Computed values

r²SCAN+rVV10 gives tetragonal (P42/nmc) Hf0.5Zr0.5O2 with C on 1.56% of the anion sites and compensating vacancies on 1.56% of the O sites (stress-free, one quasi-random Hf16Zr16CO62 cell) (remark: not checked against measurements; the cell is held, and may deform if free) a mean optical dielectric constant of 5.05.
r²SCAN+rVV10 gives monoclinic (P21/c) HfO2 with Sc on 12.5% of the cation sites and Mo on 6.25% of the cation sites (stress-free, one quasi-random Hf26Sc4Mo2O64 cell) (remark: not checked against measurements) a mean optical dielectric constant of 4.87.